Simulation summary

B at the Σ13 (510)[001] symmetric tilt grain boundary in bcc W (most stable site, solute coverage of 1 atom per 0.77 nm²) was studied in r2SCAN meta-GGA, where its shortest B-W distance from the solute equals 2.36 Å, its Bader charge of the B solute equals -1.18 e and its Voronoi volume of the B solute equals 11.2 Å³.